First-principles data

Task: estimate the MACE-MPA-0 (machine-learned potential) result for Sr3Mg2P4 [C2/m].
Answer: formation enthalpy -0.96 eV/atom

Q: What does r2SCAN give for USn2 [Cmmm] (remark: doubtful: it includes the strain energy of another functional's geometry)?
A: The formation enthalpy is -0.21 eV/atom.